Calculated properties

Crystal & Case & Functional & Remark & Result \\
\hline
InGaZnO$_{4}$ (amorphous, low density, 5.53 g/cm³) & Ga atom (bonded to 4 O; 3.78 Å from the defect) at an O vacancy (charge 0; the missing O was bonded to 1 Ga and 2 Zn; nearest metals Ga at 1.4 Å, Zn at 1.8 Å, Ga at 2.9 Å, Zn at 3.1 Å and Ga at 3.8 Å) & LAK on r²SCAN geometries & such values missed their lab check; a learned potential made the glass & C_Q (e²qQ/h) of ⁷¹Ga -18.7 MHz \\
amorphous 1:2:1 indium-gallium-zinc oxide & Ga atom (with a share of the trapped electrons; neighbours O at 1.90, 1.90 and 1.95 Å; nearest metal In at 2.60 Å; 2.38 Å from the defect) at interstitial H (charge -1; as a hydroxyl; nearest metals Ga at 2.4 Å, In at 2.5 Å, Ga at 2.8 Å, Ga at 2.9 Å and In at 3.0 Å) & DFT-r2SCAN & such values missed their lab check; a learned potential made the glass; it may ionize in a larger cell; metals trap two of the electrons, and in HSE06 such forms are almost never as stable as charge +1; includes a lasting rearrangement of the glass & C_Q (e²qQ/h) of ⁷¹Ga -18.0 MHz; EFG tensor asymmetry 0.70 \\